DFT results

## La₆Rh₅ in P3̄1m, elements: metals
r²SCAN results
remark: another defect is cheaper
formation energy E_f of the most favorable swap defect between two different elements: 5.62 eV

## Ce₆RuTe₂ in P6̄2m
r2SCAN+rVV10 results
remark: the magnetic order is undecided
net magnetic moment μ: 0.0 μ_B/atom

## BaRu₂Si₂ in Fddd
r²SCAN results
computed bandgap energy: 0.0 eV

## Sc₂Fe₃Co in P4̄3m
r²SCAN results
elastic shear modulus: 72 GPa
modulus of elasticity: 181 GPa

## Zn₃WO₆ in I4̄2m
r2SCAN+rVV10 results
elastic shear modulus: 58 GPa
modulus of elasticity: 154 GPa

## In₄Se₃S₃ in I4₁md
HSE results
computed Eg^dir: 1.64 eV

## CsAlTe₂ in I4̄2d
r2SCAN+rVV10 results
density: 4.43 g/cm³
formation energy with respect to competing phases: 53 meV atom⁻¹
atomisation energy per atom: 3.32 eV per atom

## Ge(SeO₃)(TeO₃) in P2₁3
HSE results
computed Eg^dir: 5.45 eV
bandgap calculated with spin–orbit coupling (SOC): 5.37 eV